Relaxed structures from a DFT study of the reaction MgCp2 → Mg(C5H5)* + C5H5* (dissociative adsorption) on bare Ge(100), with buckled dimers (p(2×2))

They can include metastable forms and reference structures, such as a clean host or a free molecule. Learned potentials proposed many of the starting structures, and made any amorphous part.

A slab (C10Ge56H26Mg), relaxed in r2SCAN+rVV10 with the first 32 atoms held:
93
Lattice="11.3135 0 0 0 11.3135 0 0 0 30" pbc="T T F"
H 3.683 0.842 6.007
H 9.322 0.855 6
H 4.815 1.974 6.007
H 10.459 1.992 6
H 0.855 3.665 6
H 6.498 3.683 6.007
H 1.992 4.802 6
H 7.63 4.815 6.007
H 3.665 6.511 6
H 9.34 6.498 6.007
H 4.802 7.649 6
H 10.472 7.63 6.007
H 0.842 9.34 6.007
H 6.511 9.322 6
H 1.974 10.472 6.007
H 7.649 10.459 6
Ge 2.828 0 6.938
Ge 8.485 0 6.938
Ge 0 2.828 6.938
Ge 5.657 2.828 6.938
Ge 2.828 5.657 6.938
Ge 8.485 5.657 6.938
Ge 0 8.485 6.938
Ge 5.657 8.485 6.938
Ge 1.414 1.414 8.352
Ge 7.071 1.414 8.352
Ge 4.243 4.243 8.352
Ge 9.899 4.243 8.352
Ge 1.414 7.071 8.352
Ge 7.071 7.071 8.352
Ge 4.243 9.899 8.352
Ge 9.899 9.899 8.352
Ge 11.309 0.004 9.765
Ge 8.52 2.794 9.756
Ge 2.79 2.867 9.758
Ge 0.015 5.648 9.758
Ge 5.644 5.67 9.762
Ge 2.874 8.44 9.764
Ge 8.447 8.524 9.758
Ge 5.666 11.298 9.758
Ge 4.227 1.43 11.078
Ge 7.087 4.226 11.083
Ge 9.882 7.085 11.078
Ge 1.439 9.873 11.096
Ge 9.914 1.4 11.25
Ge 1.409 4.272 11.258
Ge 4.26 7.054 11.274
Ge 7.041 9.904 11.258
Ge 5.62 2.857 12.448
Ge 8.455 5.695 12.449
Ge 2.828 0.012 12.477
Ge 11.301 8.484 12.477
Ge 0.01 2.826 12.697
Ge 2.845 5.639 12.739
Ge 5.674 8.469 12.741
Ge 8.488 11.304 12.696
Ge 7.012 1.494 13.999
Ge 9.821 4.306 13.998
Ge 1.563 1.464 14.072
Ge 4.3 4.131 14.061
Ge 7.185 7.016 14.066
Ge 1.46 7.227 14.064
Ge 9.852 9.751 14.071
Ge 4.087 9.858 14.064
Ge 0.681 10.634 14.832
Ge 4.871 0.707 14.851
Ge 10.613 6.442 14.856
Ge 7.809 3.508 15.188
Ge 6.052 5.262 15.382
Ge 3.264 2.463 15.65
Ge 8.855 8.053 15.651
Ge 2.365 8.95 15.66
H 9.191 2.173 16.794
C 8.433 2.891 17.104
H 6.696 1.519 17.54
H 9.714 4.687 17.579
H 2.862 6.389 17.686
C 7.234 2.423 17.787
C 8.835 4.102 17.808
H 4.705 8.326 17.808
Mg 5.765 5.453 17.952
C 3.673 6.445 18.397
C 4.647 7.466 18.461
C 6.914 3.315 18.778
C 7.915 4.367 18.79
C 3.955 5.502 19.419
H 6.087 3.22 19.47
H 7.964 5.186 19.497
C 5.536 7.162 19.523
H 3.379 4.615 19.64
H 6.374 7.765 19.841
C 5.102 5.952 20.122
H 5.55 5.472 20.981

A slab (C10Ge56H26Mg), relaxed in r2SCAN+rVV10 with the first 32 atoms held:
93
Lattice="11.3135 0 0 0 11.3135 0 0 0 30" pbc="T T F"
H 3.683 0.842 6.007
H 9.322 0.855 6
H 4.815 1.974 6.007
H 10.459 1.992 6
H 0.855 3.665 6
H 6.498 3.683 6.007
H 1.992 4.802 6
H 7.63 4.815 6.007
H 3.665 6.511 6
H 9.34 6.498 6.007
H 4.802 7.649 6
H 10.472 7.63 6.007
H 0.842 9.34 6.007
H 6.511 9.322 6
H 1.974 10.472 6.007
H 7.649 10.459 6
Ge 2.828 0 6.938
Ge 8.485 0 6.938
Ge 0 2.828 6.938
Ge 5.657 2.828 6.938
Ge 2.828 5.657 6.938
Ge 8.485 5.657 6.938
Ge 0 8.485 6.938
Ge 5.657 8.485 6.938
Ge 1.414 1.414 8.352
Ge 7.071 1.414 8.352
Ge 4.243 4.243 8.352
Ge 9.899 4.243 8.352
Ge 1.414 7.071 8.352
Ge 7.071 7.071 8.352
Ge 4.243 9.899 8.352
Ge 9.899 9.899 8.352
Ge 11.308 0.011 9.758
Ge 8.526 2.788 9.762
Ge 2.783 2.878 9.759
Ge 0.004 5.656 9.766
Ge 5.636 5.665 9.757
Ge 2.867 8.441 9.762
Ge 8.448 8.527 9.759
Ge 5.675 11.298 9.755
Ge 4.229 1.434 11.061
Ge 7.088 4.233 11.076
Ge 9.882 7.108 11.096
Ge 1.424 9.872 11.083
Ge 9.926 1.396 11.259
Ge 1.395 4.269 11.266
Ge 4.25 7.041 11.266
Ge 7.056 9.915 11.261
Ge 2.845 11.311 12.434
Ge 5.661 2.816 12.452
Ge 8.485 5.65 12.452
Ge 0.03 8.477 12.494
Ge 11.298 2.853 12.719
Ge 2.795 5.678 12.749
Ge 5.67 8.458 12.706
Ge 8.518 11.292 12.715
Ge 1.54 1.397 14.003
Ge 7.155 1.575 14.032
Ge 4.247 4.115 14.031
Ge 9.76 4.3 14.021
Ge 4.08 9.827 14.02
Ge 7.246 7.107 14.062
Ge 1.376 7.214 14.099
Ge 9.859 9.716 14.086
Ge 5.081 0.577 14.807
Ge 6.394 4.962 14.832
Ge 0.689 10.583 14.849
Ge 10.685 6.273 15.196
Ge 3.387 2.263 15.453
Ge 8.09 3.284 15.62
H 1.234 4.071 15.667
Ge 8.893 8.053 15.729
Ge 2.399 8.916 15.667
C 1.171 4.71 16.544
H 3.285 5.219 16.914
C 11.25 5.333 17.015
H 10.342 4.748 17.164
C 2.238 5.337 17.173
Mg 1.973 2.782 17.647
H 0.438 0.106 17.715
C 0.354 6.293 18.018
C 1.722 6.297 18.1
C 0.78 0.896 18.37
H 10.367 2.309 18.386
H 10.986 6.895 18.603
C 0.044 2.054 18.734
H 2.324 6.94 18.725
H 2.796 0.178 18.993
C 2.018 0.926 19.056
C 0.827 2.799 19.649
C 2.052 2.106 19.845
H 0.545 3.734 20.111
H 2.851 2.404 20.508

A slab (C10Ge56H26Mg), relaxed in r2SCAN+rVV10 with the first 32 atoms held:
93
Lattice="11.3135 0 0 0 11.3135 0 0 0 30" pbc="T T F"
H 3.683 0.842 6.007
H 9.322 0.855 6
H 4.815 1.974 6.007
H 10.459 1.992 6
H 0.855 3.665 6
H 6.498 3.683 6.007
H 1.992 4.802 6
H 7.63 4.815 6.007
H 3.665 6.511 6
H 9.34 6.498 6.007
H 4.802 7.649 6
H 10.472 7.63 6.007
H 0.842 9.34 6.007
H 6.511 9.322 6
H 1.974 10.472 6.007
H 7.649 10.459 6
Ge 2.828 0 6.938
Ge 8.485 0 6.938
Ge 0 2.828 6.938
Ge 5.657 2.828 6.938
Ge 2.828 5.657 6.938
Ge 8.485 5.657 6.938
Ge 0 8.485 6.938
Ge 5.657 8.485 6.938
Ge 1.414 1.414 8.352
Ge 7.071 1.414 8.352
Ge 4.243 4.243 8.352
Ge 9.899 4.243 8.352
Ge 1.414 7.071 8.352
Ge 7.071 7.071 8.352
Ge 4.243 9.899 8.352
Ge 9.899 9.899 8.352
Ge 0 0 9.764
Ge 8.529 2.786 9.755
Ge 2.791 2.873 9.763
Ge 0.012 5.648 9.765
Ge 5.626 5.672 9.751
Ge 2.866 8.444 9.765
Ge 8.448 8.53 9.756
Ge 5.668 11.303 9.762
Ge 7.071 4.227 11.048
Ge 4.222 1.432 11.089
Ge 9.891 7.11 11.082
Ge 1.427 9.862 11.106
Ge 9.93 1.398 11.251
Ge 1.41 4.268 11.269
Ge 4.245 7.044 11.27
Ge 7.05 9.912 11.259
Ge 8.459 5.66 12.394
Ge 5.681 2.822 12.461
Ge 0.041 8.439 12.512
Ge 2.83 11.311 12.477
Ge 0.008 2.834 12.709
Ge 5.654 8.468 12.712
Ge 8.523 11.289 12.697
Ge 2.82 5.663 12.766
Ge 9.777 4.331 13.92
Ge 7.112 1.509 14.027
Ge 7.259 7.113 14.027
Ge 9.88 9.727 14.049
Ge 1.563 1.438 14.069
Ge 4.232 4.068 14.062
Ge 1.404 7.184 14.145
Ge 4.086 9.839 14.061
Ge 4.977 0.651 14.835
Ge 0.692 10.605 14.847
Ge 6.34 5.009 14.85
Ge 10.667 6.261 15.18
Ge 8.082 3.306 15.431
Ge 3.313 2.346 15.653
Ge 8.907 8.07 15.662
Ge 2.383 8.926 15.687
H 0.125 3.412 16.214
H 9.26 10.941 17.017
C 0.106 4.106 17.057
H 9.577 5.377 17.129
C 10.674 5.387 17.082
Mg 9.627 2.635 17.534
C 9.406 0.318 17.836
C 1.158 4.225 17.943
H 0.318 0.395 18.046
H 1.951 3.499 18.063
C 0.009 6.176 18.115
C 10.656 0.723 18.378
H 7.32 0.843 18.411
H 10.961 7.138 18.45
C 8.381 0.949 18.579
C 1.087 5.486 18.603
H 1.78 5.836 19.355
C 10.4 1.605 19.456
C 8.992 1.753 19.577
H 11.143 2.082 20.078
H 8.478 2.337 20.326

A slab (C10Ge56H26Mg), relaxed in r2SCAN+rVV10 with the first 32 atoms held:
93
Lattice="11.3135 0 0 0 11.3135 0 0 0 30" pbc="T T F"
H 3.683 0.842 6.007
H 9.322 0.855 6
H 4.815 1.974 6.007
H 10.459 1.992 6
H 0.855 3.665 6
H 6.498 3.683 6.007
H 1.992 4.802 6
H 7.63 4.815 6.007
H 3.665 6.511 6
H 9.34 6.498 6.007
H 4.802 7.648 6
H 10.472 7.63 6.007
H 0.842 9.34 6.007
H 6.511 9.322 6
H 1.974 10.472 6.007
H 7.648 10.459 6
Ge 2.828 0 6.938
Ge 8.485 0 6.938
Ge 0 2.828 6.938
Ge 5.657 2.828 6.938
Ge 2.828 5.657 6.938
Ge 8.485 5.657 6.938
Ge 0 8.485 6.938
Ge 5.657 8.485 6.938
Ge 1.414 1.414 8.352
Ge 7.071 1.414 8.352
Ge 4.243 4.243 8.352
Ge 9.899 4.243 8.352
Ge 1.414 7.071 8.352
Ge 7.071 7.071 8.352
Ge 4.243 9.899 8.352
Ge 9.899 9.899 8.352
Ge 11.308 0.002 9.766
Ge 8.531 2.779 9.757
Ge 2.786 2.871 9.76
Ge 0.004 5.647 9.758
Ge 5.639 5.673 9.755
Ge 2.866 8.443 9.758
Ge 8.444 8.53 9.762
Ge 5.677 11.306 9.757
Ge 4.224 1.425 11.074
Ge 7.085 4.223 11.06
Ge 9.891 7.103 11.084
Ge 1.433 9.864 11.095
Ge 9.917 1.389 11.266
Ge 1.386 4.262 11.258
Ge 4.257 7.056 11.26
Ge 7.062 9.931 11.267
Ge 5.652 2.841 12.449
Ge 8.471 5.662 12.432
Ge 2.829 0.009 12.452
Ge 11.283 8.5 12.495
Ge 0.014 2.806 12.719
Ge 2.794 5.68 12.714
Ge 5.64 8.515 12.706
Ge 8.515 11.295 12.749
Ge 1.552 1.358 14.018
Ge 7.061 1.541 14.029
Ge 4.156 4.082 14.029
Ge 9.772 4.261 14.006
Ge 7.231 7.144 14.016
Ge 1.453 7.258 14.084
Ge 9.936 9.763 14.101
Ge 4.063 9.863 14.065
Ge 4.913 0.697 14.832
Ge 6.232 5.079 14.802
Ge 10.621 6.392 14.845
Ge 0.629 10.7 15.197
Ge 7.923 3.391 15.451
Ge 3.22 2.378 15.618
H 10.118 1.62 15.679
Ge 8.91 8.059 15.663
Ge 2.417 8.917 15.732
C 10.169 0.969 16.546
H 8.049 0.472 16.9
C 0.081 0.334 17.02
C 9.093 0.349 17.17
H 0.997 0.906 17.163
Mg 9.29 2.865 17.675
H 0.227 4.952 17.74
C 10.966 10.69 18.022
C 9.598 10.695 18.097
H 9.069 5.839 18.329
C 10.829 4.47 18.398
H 0.325 10.079 18.607
C 9.532 4.944 18.721
H 8.988 10.056 18.718
H 0.644 2.682 19.11
C 11.055 3.273 19.127
C 8.952 4.036 19.642
C 9.896 3.002 19.894
H 7.977 4.131 20.096
H 9.763 2.171 20.57

A slab (C10Ge56H26Mg), relaxed in r2SCAN+rVV10 with the first 32 atoms held:
93
Lattice="11.3135 0 0 0 11.3135 0 0 0 30" pbc="T T F"
H 3.683 0.842 6.007
H 9.322 0.855 6
H 4.815 1.974 6.007
H 10.459 1.992 6
H 0.855 3.665 6
H 6.498 3.683 6.007
H 1.992 4.802 6
H 7.63 4.815 6.007
H 3.665 6.511 6
H 9.34 6.498 6.007
H 4.802 7.649 6
H 10.472 7.63 6.007
H 0.842 9.34 6.007
H 6.511 9.322 6
H 1.974 10.472 6.007
H 7.649 10.459 6
Ge 2.828 0 6.938
Ge 8.485 0 6.938
Ge 0 2.828 6.938
Ge 5.657 2.828 6.938
Ge 2.828 5.657 6.938
Ge 8.485 5.657 6.938
Ge 0 8.485 6.938
Ge 5.657 8.485 6.938
Ge 1.414 1.414 8.352
Ge 7.071 1.414 8.352
Ge 4.243 4.243 8.352
Ge 9.899 4.243 8.352
Ge 1.414 7.071 8.352
Ge 7.071 7.071 8.352
Ge 4.243 9.899 8.352
Ge 9.899 9.899 8.352
Ge 8.522 2.781 9.747
Ge 5.664 0.003 9.764
Ge 2.811 2.862 9.771
Ge 0.032 5.643 9.755
Ge 5.618 5.674 9.755
Ge 2.854 8.443 9.766
Ge 8.444 8.542 9.753
Ge 11.31 11.304 9.767
Ge 7.055 4.201 11.036
Ge 9.909 7.115 11.04
Ge 4.251 1.443 11.13
Ge 1.42 9.859 11.125
Ge 9.918 1.387 11.244
Ge 1.435 4.27 11.265
Ge 4.224 7.052 11.275
Ge 7.04 9.93 11.258
Ge 8.439 5.699 12.292
Ge 5.662 2.878 12.529
Ge 11.3 8.449 12.53
Ge 2.828 11.312 12.485
Ge 8.492 0.005 12.724
Ge 0.035 2.8 12.667
Ge 5.649 8.483 12.692
Ge 2.832 5.644 12.797
Ge 9.81 4.352 13.771
Ge 7.15 6.964 13.891
Ge 1.566 1.436 14.079
Ge 7.082 1.522 14.114
Ge 4.332 4.171 14.137
Ge 1.389 7.191 14.14
Ge 4.087 9.845 14.064
Ge 9.841 9.751 14.095
Ge 4.917 0.687 14.862
Ge 0.687 10.602 14.869
Ge 7.937 3.64 15.142
Ge 10.596 6.219 15.091
Ge 6.089 5.342 15.468
Ge 8.806 7.967 15.483
Ge 3.307 2.404 15.637
Ge 2.371 8.925 15.674
H 10.436 1.779 16.43
H 1.015 3.628 16.503
C 10.313 2.814 16.722
C 11.286 3.767 16.751
C 9.036 3.43 17.073
C 10.69 5.039 17.128
Mg 6.683 7.435 17.135
C 9.331 4.788 17.397
H 4.881 9.862 17.509
H 8.228 2.896 17.566
H 11.235 5.868 17.569
H 8.629 5.498 17.811
C 5.408 9.125 18.098
H 3.893 7.501 18.302
C 4.878 7.879 18.529
H 7.388 10.082 18.471
C 6.72 9.247 18.62
C 5.867 7.232 19.308
C 7.007 8.077 19.362
H 5.764 6.271 19.789
H 7.924 7.873 19.896

A slab (C10Ge56H26Mg), relaxed in r2SCAN+rVV10 with the first 32 atoms held:
93
Lattice="11.3135 0 0 0 11.3135 0 0 0 30" pbc="T T F"
H 3.683 0.842 6.007
H 9.322 0.855 6
H 4.815 1.974 6.007
H 10.459 1.992 6
H 0.855 3.665 6
H 6.498 3.683 6.007
H 1.992 4.802 6
H 7.63 4.815 6.007
H 3.665 6.511 6
H 9.34 6.498 6.007
H 4.802 7.649 6
H 10.472 7.63 6.007
H 0.842 9.34 6.007
H 6.511 9.322 6
H 1.974 10.472 6.007
H 7.649 10.459 6
Ge 2.828 0 6.938
Ge 8.485 0 6.938
Ge 0 2.828 6.938
Ge 5.657 2.828 6.938
Ge 2.828 5.657 6.938
Ge 8.485 5.657 6.938
Ge 0 8.485 6.938
Ge 5.657 8.485 6.938
Ge 1.414 1.414 8.352
Ge 7.071 1.414 8.352
Ge 4.243 4.243 8.352
Ge 9.899 4.243 8.352
Ge 1.414 7.071 8.352
Ge 7.071 7.071 8.352
Ge 4.243 9.899 8.352
Ge 9.899 9.899 8.352
Ge 8.522 2.78 9.747
Ge 5.663 0.004 9.764
Ge 2.812 2.862 9.771
Ge 0.032 5.643 9.755
Ge 5.618 5.674 9.755
Ge 2.854 8.443 9.766
Ge 8.445 8.542 9.753
Ge 11.311 11.303 9.767
Ge 7.055 4.201 11.036
Ge 9.909 7.115 11.04
Ge 4.251 1.443 11.131
Ge 1.42 9.859 11.126
Ge 9.918 1.386 11.244
Ge 1.434 4.269 11.265
Ge 4.225 7.052 11.275
Ge 7.04 9.93 11.258
Ge 8.44 5.698 12.291
Ge 5.663 2.878 12.53
Ge 11.299 8.449 12.531
Ge 2.828 11.311 12.486
Ge 8.492 0.004 12.724
Ge 0.035 2.799 12.667
Ge 5.65 8.484 12.692
Ge 2.832 5.644 12.797
Ge 9.807 4.349 13.771
Ge 7.151 6.963 13.888
Ge 1.565 1.434 14.079
Ge 7.084 1.522 14.114
Ge 4.332 4.171 14.137
Ge 1.392 7.192 14.141
Ge 9.839 9.749 14.097
Ge 4.089 9.846 14.065
Ge 4.921 0.687 14.863
Ge 0.684 10.601 14.87
Ge 7.938 3.638 15.147
Ge 10.595 6.221 15.084
Ge 6.09 5.341 15.462
Ge 8.801 7.965 15.486
Ge 3.308 2.402 15.636
Ge 2.372 8.927 15.675
H 10.411 1.769 16.439
H 1.012 3.595 16.505
C 10.3 2.806 16.727
C 11.284 3.748 16.752
C 9.03 3.439 17.076
C 10.703 5.026 17.13
Mg 6.674 7.417 17.138
C 9.343 4.794 17.398
H 4.877 9.845 17.549
H 8.22 2.916 17.578
H 11.261 5.855 17.556
H 8.65 5.514 17.81
C 5.405 9.098 18.126
H 3.884 7.478 18.316
C 4.872 7.849 18.543
H 7.39 10.043 18.503
C 6.719 9.209 18.645
C 5.86 7.188 19.311
C 7.004 8.028 19.371
H 5.756 6.221 19.781
H 7.922 7.815 19.901

A slab (C10Ge56H26Mg), relaxed in r2SCAN+rVV10 with the first 32 atoms held:
93
Lattice="11.3135 0 0 0 11.3135 0 0 0 30" pbc="T T F"
H 3.683 0.842 6.007
H 9.322 0.855 6
H 4.815 1.974 6.007
H 10.459 1.992 6
H 0.855 3.665 6
H 6.498 3.683 6.007
H 1.992 4.802 6
H 7.63 4.815 6.007
H 3.665 6.511 6
H 9.34 6.498 6.007
H 4.802 7.649 6
H 10.472 7.63 6.007
H 0.842 9.34 6.007
H 6.511 9.322 6
H 1.974 10.472 6.007
H 7.649 10.459 6
Ge 2.828 0 6.938
Ge 8.485 0 6.938
Ge 0 2.828 6.938
Ge 5.657 2.828 6.938
Ge 2.828 5.657 6.938
Ge 8.485 5.657 6.938
Ge 0 8.485 6.938
Ge 5.657 8.485 6.938
Ge 1.414 1.414 8.352
Ge 7.071 1.414 8.352
Ge 4.243 4.243 8.352
Ge 9.899 4.243 8.352
Ge 1.414 7.071 8.352
Ge 7.071 7.071 8.352
Ge 4.243 9.899 8.352
Ge 9.899 9.899 8.352
Ge 11.271 0.019 9.76
Ge 8.517 2.791 9.758
Ge 2.806 2.874 9.76
Ge 0.034 5.628 9.758
Ge 5.625 5.66 9.756
Ge 2.834 8.464 9.765
Ge 8.478 8.52 9.756
Ge 5.675 11.311 9.766
Ge 4.241 1.449 11.096
Ge 7.052 4.204 11.079
Ge 9.935 7.093 11.078
Ge 1.383 9.899 11.096
Ge 4.219 7.04 11.239
Ge 7.099 9.926 11.239
Ge 9.906 1.418 11.275
Ge 1.408 4.238 11.275
Ge 2.739 0.09 12.4
Ge 8.502 5.64 12.367
Ge 5.713 2.777 12.55
Ge 0.052 8.428 12.549
Ge 5.648 8.494 12.606
Ge 0.037 2.791 12.74
Ge 2.838 5.641 12.756
Ge 8.501 11.304 12.757
Ge 4.143 10 13.795
Ge 9.82 4.321 13.912
Ge 7.115 7.028 13.954
Ge 1.504 1.325 14.107
Ge 4.175 4.026 14.088
Ge 10.117 9.967 14.087
Ge 7.06 1.457 14.179
Ge 1.373 7.082 14.178
Ge 6.325 4.895 14.826
Ge 9.248 7.817 14.827
Ge 4.928 0.545 15.146
Ge 2.283 9.214 15.144
Ge 8.128 3.321 15.467
Ge 10.823 6.014 15.466
Ge 3.192 2.358 15.678
Ge 0.47 10.949 15.676
H 4.864 7.402 16.46
H 6.74 9.275 16.46
C 4.737 8.441 16.734
C 5.701 9.403 16.734
C 3.462 9.051 17.092
C 5.093 10.68 17.092
Mg 9.971 4.177 17.323
C 3.731 10.413 17.381
H 5.634 0.182 17.564
H 2.644 8.512 17.563
H 3.014 11.131 17.753
H 10.877 1.404 18.122
H 1.441 3.321 18.151
C 10.77 2.386 18.561
C 0.451 3.401 18.577
C 9.626 2.884 19.23
C 11.231 4.524 19.255
H 8.701 2.35 19.392
H 0.43 5.456 19.441
C 9.906 4.21 19.654
H 9.243 4.849 20.219

A slab (C10Ge56H26Mg), relaxed in r2SCAN+rVV10 with the first 32 atoms held:
93
Lattice="11.3135 0 0 0 11.3135 0 0 0 30" pbc="T T F"
H 3.683 0.842 6.007
H 9.322 0.855 6
H 4.815 1.974 6.007
H 10.459 1.992 6
H 0.855 3.665 6
H 6.498 3.683 6.007
H 1.992 4.802 6
H 7.63 4.815 6.007
H 3.665 6.511 6
H 9.34 6.498 6.007
H 4.802 7.648 6
H 10.472 7.63 6.007
H 0.842 9.34 6.007
H 6.511 9.322 6
H 1.974 10.472 6.007
H 7.648 10.459 6
Ge 2.828 0 6.938
Ge 8.485 0 6.938
Ge 0 2.828 6.938
Ge 5.657 2.828 6.938
Ge 2.828 5.657 6.938
Ge 8.485 5.657 6.938
Ge 0 8.485 6.938
Ge 5.657 8.485 6.938
Ge 1.414 1.414 8.352
Ge 7.071 1.414 8.352
Ge 4.243 4.243 8.352
Ge 9.899 4.243 8.352
Ge 1.414 7.071 8.352
Ge 7.071 7.071 8.352
Ge 4.243 9.899 8.352
Ge 9.899 9.899 8.352
Ge 8.53 2.793 9.75
Ge 2.798 2.867 9.757
Ge 0.002 5.654 9.76
Ge 5.626 5.678 9.756
Ge 2.865 8.454 9.769
Ge 8.447 8.533 9.758
Ge 0 11.307 9.771
Ge 5.673 11.283 9.753
Ge 7.087 4.236 11.046
Ge 4.236 1.412 11.064
Ge 9.875 7.103 11.087
Ge 1.431 9.867 11.135
Ge 9.918 1.391 11.247
Ge 1.406 4.273 11.242
Ge 4.247 7.071 11.274
Ge 7.043 9.902 11.273
Ge 5.681 2.81 12.399
Ge 8.39 5.74 12.418
Ge 2.819 0.046 12.498
Ge 0 8.447 12.53
Ge 0.009 2.832 12.68
Ge 2.819 5.653 12.723
Ge 8.51 11.291 12.709
Ge 5.663 8.471 12.76
Ge 4.364 4.154 13.908
Ge 9.786 4.344 13.853
Ge 7.074 1.51 14.031
Ge 1.527 1.468 14.106
Ge 7.157 7.025 14.115
Ge 1.43 7.18 14.14
Ge 9.845 9.723 14.095
Ge 4.076 9.875 14.067
Ge 4.943 0.693 14.864
Ge 0.674 10.606 14.865
Ge 10.58 6.318 15.007
Ge 7.893 3.555 15.166
Ge 6.026 5.214 15.403
Ge 3.351 2.492 15.502
Ge 8.838 8.054 15.711
Ge 2.381 8.944 15.677
H 10.122 1.546 16.485
H 0.794 3.285 16.72
C 10.042 2.582 16.787
C 11.06 3.478 16.91
C 8.774 3.27 17.057
Mg 4.244 4.584 17.275
C 10.512 4.754 17.316
C 9.145 4.622 17.444
H 7.964 2.764 17.58
H 11.088 5.615 17.635
H 8.45 5.386 17.763
H 1.911 6.463 17.786
C 2.679 5.936 18.333
H 4.328 7.433 18.368
C 3.957 6.461 18.656
H 1.728 3.979 18.85
C 2.585 4.634 18.893
C 4.655 5.485 19.402
C 3.811 4.352 19.547
H 5.655 5.586 19.799
H 4.045 3.449 20.091
